First-principles data

We ran r2SCAN meta-GGA on Cs₂KRhH₆ (space group Fm3̄m, No. 225) and found that its volume is 17.3 Å³/atom.
We ran r2SCAN meta-GGA on Sr₂NiIr₃Ga₄ (space group P4̄m2, No. 115) and found that its volume is 18.7 Å³/atom.
When Li₃Mg₂USe₆ (space group C2/m, No. 12) is calculated with r2SCAN meta-GGA, the volume is 21.3 Å³/atom.
When La2Rh3AgAs4 (space group P-4m2) is calculated with r2SCAN meta-GGA, the volume is 19.3 Å³/atom.
We ran r2SCAN meta-GGA on BaPt₂P₂ (space group I4/mmm, No. 139) and found that its volume is 20.8 Å³/atom.
We ran r2SCAN+U on CrMoF₆ (space group R3̄, No. 148) and found that its volume is 12.9 Å³/atom.
We ran r2SCAN meta-GGA on La₂Ga₃Al₅ (space group Ibam, No. 72) and found that its volume is 20.7 Å³/atom.
When Fe₄Co (space group C2/m, No. 12) is calculated with r2SCAN meta-GGA, the volume is 11.5 Å³/atom.